Nb3H2 (space group C2/m) by the RPA on a reaction (on r²SCAN's orbitals) -> energy to give off H2 by the RPA 0.93 eV per molecule
NiNa2H5 (space group P4/nmm, tetragonal), reaction: release_H2 by the RPA on a reaction (on r²SCAN's orbitals) -> energy to give off H2 by the RPA -0.40 eV per molecule